First-principles data

* Cd3Br2 (space group Fddd): r2SCAN+D4 heat of formation -0.45 eV atom⁻¹
* CaGeSr (space group Pnma): HSE06 with spin-orbit coupling where it matters, averaged at 300 K, over all directions ⟨m_h*⟩ (HSE06) 0.50 m_e
* GeMoO₄ (space group Cmmm): HSE06 hybrid DFT atomic volume 10.1 Å^3/atom
* ordered Mg₀.₅Cd₀.₅Te₀.₅Se₀.₅ (space group R3m): Boltzmann equation in r2SCAN+rVV10 off-diagonal share of the lattice thermal conductivity at 300 K from r2SCAN Boltzmann transport 0.84 %, lattice thermal conductivity anisotropy κ_max/κ_min at 300 K (dispersion-corrected r2SCAN) 1.25, lattice thermal conductivity along the least conductive direction at 300 K (dispersion-corrected r2SCAN) 5.61 W/mK, mean phonon Γ/ω (r2SCAN+vdW, 300 K) 1.5 %, isotropic average of the lattice thermal conductivity tensor at 300 K (Boltzmann transport, r2SCAN meta-GGA) 6.55 W/mK
* Be₃Co (space group I4/mmm): r2SCAN meta-GGA bulk elastic modulus 163 GPa
* Ni₃P₃Ti₂ (space group Pnma): r2SCAN meta-GGA atomic volume 12.7 Å^3/atom
* Ga4Cr2O9 (space group P-3c1): HSE06 hybrid DFT calculated band-gap energy 4.91 eV
* GeO₈Pb₃ (space group Immm): hybrid HSE06, quasi-harmonic to first order mean linear thermal expansivity α_V/3 at 300 K from HSE06 7.2 ppm/°C, HSE06 mean CLTE, 300 K to 1000 K 8.5 ppm/°C, HSE06 Grüneisen parameter γ at 300 K 1.26, thermal pressure coefficient γ_V at 300 K calculated with HSE06 3.20 MPa/K, coefficient of thermal expansion α_a at 300 K calculated with the HSE06 hybrid functional 0.3 ppm/°C, coefficient of linear thermal expansion α_b along b at 300 K calculated with the HSE06 hybrid functional 11.9 ppm/°C
* Hg₂PmTe (space group Cmcm): r2SCAN+rVV10 crystallographic density D_x 10.35 g cm⁻³, energy relative to the most stable decomposition products -18 meV per atom, D(E_F) 0.49 per eV per atom
* N₃Zr₄ (space group R-3m): linear response in r2SCAN λ_ep 0.67
* FeMg₃₀O₃₂Sn (space group P4/mmm): r2SCAN+U crystallographic density D_x 3.82 g cm⁻³, energy relative to the most stable decomposition products 65 meV per atom
* Cd₂O₆SbSc (space group R3): r2SCAN meta-GGA bulk elastic modulus 168 GPa
* Ba₂Lu₂O₅ (space group Ima2): r2SCAN meta-GGA max. k_t² 1.1 %, maximum longitudinal piezoelectric coefficient d_33 4.2 pC/N, piezoelectric coefficient e_33 along the direction of its maximum 0.46 C/m², maximum e31,f 0.89 C/m², largest g_33 over all crystal orientations 33.2 mV m/N, maximum piezoelectric energy-harvesting FOM (e31,f)²/(ε_0ε_r) 4.4 GPa
* FeSi-type chromium monosilicide: r2SCAN meta-GGA crystallographic density D_x 5.39 g cm⁻³, energy relative to the most stable decomposition products 69 meV per atom, cohesive energy of the solid 4.24 eV atom⁻¹, D(E_F) 0.39 per eV per atom; vs measured: density = 5.38 g/cm³ (B20)
* Al₈Fe₃ (space group C2/c), (2 0 -1)-oriented surface: r2SCAN meta-GGA work function Φ 4.31 eV
* BaCdFSb (space group P4/nmm), temperature: 300, mass of: Sb, mass: 31.0: Boltzmann equation in r2SCAN, with Sb's mass set to 31 orientation-averaged phonon thermal conductivity at 300 K from the Boltzmann transport equation using r²SCAN and a modified mass for one element 2.94 W/mK, r2SCAN Boltzmann-transport lattice thermal conductivity κ_l along the best-conducting direction at 300 K after mass substitution on one element 3.32 W/mK, minimum over directions of the lattice thermal conductivity κ_l at 300 K from r2SCAN Boltzmann transport with mass substitution on one element 2.19 W/mK, ratio of maximum to minimum directional lattice thermal conductivity at 300 K from the Boltzmann transport equation with r2SCAN and an altered atomic mass for one element 1.52, κ_lat (avg., isotopically pure, 300 K, r2SCAN-BTE, mass of one element modified) 2.97 W/mK, r²SCAN BTE mode-averaged phonon linewidth normalized by frequency at 300 K with mass substitution on one element 2.79 %
* CdCsGdSe₃ (space group Cmcm): HSE06 hybrid DFT calculated band-gap energy 3.07 eV; vs measured: band gap = 2.54 eV (single crystal, (001) face)
* Mg3TeSe2 (space group Cmc21), (010) surface: r2SCAN+rVV10 surface energy σ 0.53 J/m2
* HfPb₄Pd₁₅ (space group P4/mmm): r2SCAN meta-GGA atomic volume 16.7 Å^3/atom
* MnCo3Ge2 (space group P-3m1): r2SCAN meta-GGA heat of formation -0.16 eV atom⁻¹
* Ni₃C (trinickel carbide) (space group R-3c), (11-26)-oriented surface, no spin: GGA-PBEsol work function Φ 4.94 eV
* La4Ga6O15 (space group Ima2): Slack's formula on r2SCAN's elastic constants Slack-model lattice thermal conductivity κ_L at 300 K 1.52 W/mK
* Zn2GeSiP4 (space group I-4): r2SCAN meta-GGA direction-averaged CLTE at 300 K (full QHA with r2SCAN) 5.9 ppm/°C, r²SCAN fraction of the positive part of CTE(300 K) compensated by modes with γ_i < 0 3 %
* SnGe (space group F-43m): r2SCAN, harmonic upper limit of the r2SCAN phonon spectrum 236 1/cm, r2SCAN minimum phonon frequency ω_min over cell-doubling modes (< 0 if imaginary) 46 1/cm, band-edge frequency ratio f_upper/f_lower of the first phononic bandgap calculated with r2SCAN (1 if no gap exists) 1.06, r2SCAN harmonic volumetric specific heat at 298 K 1.364 MJ/(m³·K)
* O₄PrSrV (space group I4mm): HSE06 hybrid DFT (remark: 4f moments left out) largest site-resolved magnetic moment 1.43 μ_B, magnetisation μ_0M 0.00 T, energetic preference for ferromagnetism over the lowest-lying alternative ordering -69 meV per magnetic atom
* As₃Sr₂Zn₂ (space group C2/m): HSE06 hybrid DFT net magnetization 0.00 μB per atom
* MgS (magnesium sulphide) (space group F-43m): r2SCAN, for one domain at 0 K magnitude of the longitudinal piezoelectric coefficient d_33 along c 0.0 pC/N
* Ho₆NpO₁₂ (space group R-3): r2SCAN meta-GGA (remark: 4f moments left out; the magnetic order is undecided) largest site-resolved magnetic moment 1.02 μ_B, magnetisation μ_0M 0.04 T, energetic preference for ferromagnetism over the lowest-lying alternative ordering 0.0 meV per magnetic atom
* Br₃CaIn (space group Cmcm): r2SCAN meta-GGA heat of formation -1.70 eV atom⁻¹
* AsBePSn (space group Cc), (2 2 -3)-oriented surface: r2SCAN+rVV10 surface energy σ 1.11 J/m2
* CrHf2O6 (space group P-1): r2SCAN+U MFP above which phonons contribute half of κ_L at 300 K from the Boltzmann transport equation with r²SCAN+U 40.5 nm, relative weight of four-phonon processes in the scattering of heat-conducting phonons at 300 K (r2SCAN+U Boltzmann transport) 2.4 %
* ZrGe₂ (zirconium digermanide) (space group Cmcm): r2SCAN meta-GGA current spin polarization P (majority minus minority) 0.00 %, min. plasma freq. over all directions 2.16 eV, max. eigenvalue of the ω_p tensor 4.08 eV, resistivity scaling figure of merit ρ_0 × λ 25.3 10⁻¹⁶ Ω m², best-axis ρλ product 18.7 10⁻¹⁶ Ω m², ρλ along the worst axis 56.0 10⁻¹⁶ Ω m²